(001) superlattice composed of the perovskites SrTiO3 and CaZrO3, 1 and 1 cation planes in turn, stress-free, space group Pc, pseudocubic axes a ≤ b, single domain at 0 K and fixed strain / r2SCAN+rVV10 with PBEsol's Born charges and ε∞ (remark: this method missed its lab check; the cell is polar, so this may be a frozen ferroelectric's response; omits the quantum motion that keeps real SrTiO3 non-polar) / isotropic average of the static dielectric tensor 51.5 / static dielectric constant perpendicular to the layers 65.6 / static dielectric constant along a 44.4 / static κ along the b axis 44.4 / zero-frequency relative permittivity for E ∥ c 65.7